{"compound": "FeB2", "space_group": "Pnma", "system": "(100) surface plane, t_film = 4.8 Å", "method": "LAK", "electron affinity [eV]": 5.02}
{"compound": "SnPd2Li", "space_group": "Fm-3m", "method": "DFT (r2SCAN)", "density of states within about 0.4 eV of the Fermi level [states/eV per atom]": 0.381}
{"compound": "Ga2NiO4", "space_group": "R3m", "method": "DFT-PBE", "lattice constant a [Å]": 5.942, "lattice constant c [Å]": 14.57}
{"compound": "Pb2SSe", "space_group": "R-3m", "system": "(11-20) surface, 4.3 Å film", "method": "rev-vdW-DF2", "remark": "doubtful: it includes the strain energy of another functional's geometry", "surface energy [J/m²]": 0.37}